| Crystal | Case | Theory | Remark | Number of free holes per dopant |
|---|---|---|---|---|
| P-4m2 phase of Si₃Ge with boron substituted for 0.521% of its silicon atoms (1.9×10²⁰ dopants per cm³) | ordered alloy, periodic neutral dopants, site beside 4 Si, r2SCAN lattice of the undoped material, site symmetry -42m, SOC not included | LAK on r2SCAN geometries | not checked against measurements; another form is close in energy, and other methods may prefer it | 1 |
| C-doped cubic BN (F-43m) with 3.12% of the N sites substituted (2.7×10²¹ cm⁻³) | neutral dopant in a -43m configuration, repeated periodically, cell clamped at the dopant-free r2SCAN lattice, SO coupling ignored | r2SCAN | not checked against measurements; another form is close in energy, and other methods may prefer it | 1 |
| 2H-MoSe2 (P63/mmc) with Sb on 1% of the Se sites (3.2×10²⁰ cm⁻³) | bulk layered crystal, periodic array of neutral dopants, at the undoped r2SCAN+rVV10 lattice, no spin-orbit coupling | LAK on r2SCAN+rVV10 geometries | not checked against measurements | 1 |
| InAlP₂ in the P-4m2 structure with 12.5% Mg occupancy of the Al sublattice (1.4×10²¹ cm⁻³) | long-range-ordered alloy, regularly spaced neutral dopants, constrained to the pristine r2SCAN cell, no SO coupling | LAK on r2SCAN geometries | not checked against measurements | 1 |